According to HSE06 hybrid DFT, Rb2U2S5 in Cmce has a computed least direct gap of 2.02 eV.